Simulation summary

Compound  Symmetry  System  Functional  Calculated band-gap energy [eV]
orthorhombic ordered Hf0.5Ti0.5C  Cmmm  -  LDA  0.00
rhombohedral Nb3MoO6  R3  under biaxial strain of +0.5% in the (0001) plane  PBEsol  0.00
rhombohedral Ta2CS  R-3m  under biaxial strain of -1.2% in the (10-10) plane  r2SCAN  0.00
tetragonal Li2VNbO6  P4/m  -  PBEsol  0.70